| crystal | space group | case | experiment | functional | theoretical band gap [eV] |
|---|---|---|---|---|---|
| C5N4 | R3c, rhombohedral | [1-100]–[11-20] shear strain: +4.5% | - | mBJ | 6.55 |
| Cu2CdSiS2Te2 | C2, monoclinic | - | - | HSE12 | 1.94 |
| Cd4SnSTe4 | R-3m | on the lattice of Pb4SnSTe4 | - | r2SCAN-L | 0.00 |
| C4H5N3O2 | P1 | +2% uniaxial strain along [010], other dimensions held | - | DD-r2SCANH | 5.13 |
| Co2AgSn4 | R-3m, rhombohedral | - | - | HSE06 | 0.00 |
| ordered Hg0.25Zn0.75Se0.75Te0.25 | Imm2, orthorhombic | - | - | HSE06 | 0.99 |
| ScTa5 | C2/m, monoclinic | - | - | HISS | 0.00 |
| BaAgCuSb2 | P4/nmm | - | - | HSE06 | 0.00 |
| V4FeS4 | I4/m, tetragonal | - | - | mBEEF | 0.00 |
| 18R-SnSe2 | R-3m, rhombohedral | - | SnSe2 (P-3m1): band gap 1.05 eV (approximate value) | SCAN+rVV10 | 0.84 |
| Al3B2P5 | I-4m2, tetragonal | constrained to the Al3B2As5 lattice | - | SCAN | 1.19 |
| Hf3ZrFe4 | I4/mmm | I4/mmm order with 50% unlike pairs | - | LAK | 0.00 |